Calculated properties

an isolated pair of neutral Ar and Nb atoms, lowest electronic state found, classical scattering by the repulsive part of the potential, by centre-of-mass energy / scalar-relativistic CCSD(T) (remark: not checked against measurements) / cross section for momentum transfer at an energy of 100 eV 4.19 Å² / cross section for momentum transfer at an energy of 300 eV 2.49 Å² / cross section for momentum transfer at an energy of 1000 eV 1.25 Å² / cross section for momentum transfer at an energy of 3000 eV 0.599 Å²
isolated system of one neutral barium atom and one neutral thallium atom, lowest electronic state obtained, classical binary collision, repulsive part of the potential only, energy in the centre-of-mass frame / scalar-relativistic Hartree-Fock (remark: not checked against measurements) / cross section for momentum transfer at an energy of 100 eV 6.46 Å² / cross section for momentum transfer at an energy of 300 eV 4.11 Å² / cross section for momentum transfer at an energy of 1000 eV 2.38 Å² / cross section for momentum transfer at an energy of 3000 eV 1.32 Å²
isolated system of one neutral vanadium atom and one neutral strontium atom, lowest electronic state obtained, classical binary collision, repulsive part of the potential only, energy in the centre-of-mass frame / scalar-relativistic ωB97M-V (remark: not checked against measurements) / cross section for momentum transfer at an energy of 100 eV 4.03 Å² / cross section for momentum transfer at an energy of 300 eV 2.47 Å² / cross section for momentum transfer at an energy of 1000 eV 1.30 Å² / cross section for momentum transfer at an energy of 3000 eV 0.639 Å²
isolated system of one neutral gallium atom and one neutral cadmium atom, lowest electronic state obtained, classical binary collision, repulsive part of the potential only, energy in the centre-of-mass frame / scalar-relativistic ωB97M-V (remark: not checked against measurements) / cross section for momentum transfer at an energy of 100 eV 4.47 Å² / cross section for momentum transfer at an energy of 300 eV 2.87 Å² / cross section for momentum transfer at an energy of 1000 eV 1.55 Å² / cross section for momentum transfer at an energy of 3000 eV 0.822 Å²
isolated system of one neutral lanthanum atom and one neutral bismuth atom, lowest electronic state obtained, classical binary collision, repulsive part of the potential only, energy in the centre-of-mass frame / scalar-relativistic PBE0 (remark: not checked against measurements) / cross section for momentum transfer at an energy of 100 eV 6.68 Å² / cross section for momentum transfer at an energy of 300 eV 4.21 Å² / cross section for momentum transfer at an energy of 1000 eV 2.39 Å² / cross section for momentum transfer at an energy of 3000 eV 1.33 Å²
isolated system of one neutral cesium atom and one neutral hafnium atom, lowest electronic state obtained, classical binary collision, repulsive part of the potential only, energy in the centre-of-mass frame / scalar-relativistic PBE0 (remark: not checked against measurements) / cross section for momentum transfer at an energy of 100 eV 5.99 Å² / cross section for momentum transfer at an energy of 300 eV 3.77 Å² / cross section for momentum transfer at an energy of 1000 eV 2.12 Å² / cross section for momentum transfer at an energy of 3000 eV 1.19 Å²
an isolated pair of neutral Si and I atoms, lowest electronic state found, classical scattering by the repulsive part of the potential, by centre-of-mass energy / scalar-relativistic MP2 (remark: not checked against measurements) / cross section for momentum transfer at an energy of 100 eV 4.39 Å² / cross section for momentum transfer at an energy of 300 eV 2.53 Å² / cross section for momentum transfer at an energy of 1000 eV 1.28 Å²
isolated system of one neutral nickel atom and one neutral molybdenum atom, lowest electronic state obtained, classical binary collision, repulsive part of the potential only, energy in the centre-of-mass frame / scalar-relativistic CCSD(T) (remark: not checked against measurements; a point of its curve is missing; less sure, as one determinant describes the pair poorly) / cross section for momentum transfer at an energy of 1000 eV 1.36 Å² / cross section for momentum transfer at an energy of 3000 eV 0.735 Å²